* MnRe3Ga4Si4 (space group I4mm): SOGGA11 energy of mixing from ReGaSi and MnGaSi in the P4/nmm structure 8.974 meV/atom